First-principles data

With DFT-HSE06, we obtain for a Hg-for-In substitution (Hg_In) (site 1 of 2) in indium vanadate-I (1 in 4) a calculated width of the largest electronic gap close to EF of 3.626 eV, a M_tot per cell of 1 μ_B and a max. atomic spin moment ms of 0.204 μ_B.

With DFT-HSE06, we obtain for RaMgPH (space group P3m1, no. 156) a V/N of 22.6 Å3/atom.

With rVV10, we obtain for Sr2TeBr2 (space group R-3m) a hole effective mass (harmonic mean over directions) of 0.669 m_e, a shear modulus (VRH average) of 10.42 GPa, an isotropic Young's modulus in the Voigt–Reuss–Hill (VRH) scheme of 26.78 GPa, a c11 of 45.36 GPa and a c12 of 13.98 GPa.

Calculations on the (010) surface plane of ordered In0.2Ga0.8As0.2Sb0.8 (space group Cm, no. 8) (6.5 Å film) with DFT-r2SCAN yield a valence band maximum below the vacuum level of 4.88 eV.